DFT results

PET-MAD-S 1.6 (machine-learned potential) predicts that a neutral missing Au atom (V(Au)) in MgAgAs-type PbAuY (pure-element reservoirs, 24-atom supercell) has an energy of formation of 1.21 eV.

TPSS predicts that the (11-20) ordered Sc0.5In0.5N surface (P3m1) (7.1-Å-thick slab) (remark: doubtful: it includes the strain energy of another functional's geometry) has a specific surface energy of 1.47 J/m².

SevenNet-0 (machine-learned potential) gives BiRbO2 (C2/c) a mean atomic volume of 23.0 Å³ per atom.

PBE+D3(BJ) gives a two-dimensional structure of ZrAsBr (P3m1) (3 ML) a mean nearest-neighbour (NN) spacing of 2.689 Å, an out-of-plane distance between the outermost atoms of 15.77 Å and an average interlayer distance d of 6.242 Å.